The recoil ejection of GeCl from the surface of chlorine-terminated germanium (100) in the 2×1 reconstruction (one Cl at each end of every dimer) (θ = 50° from the outward normal, φ random over open azimuths, GeCl kicked as a whole, 3 Ge-Ge surface bonds, Ge 2.03 Å beneath the highest atom, 1.28 nm² cell, T = 0 K) was studied in PBEsol on r²SCAN geometries (remark: the same calculation in r2SCAN missed its lab check on differences between elements' cohesive energies), where its energy to remove a neutral GeCl fragment to infinity without any relaxation equals 4.69 eV.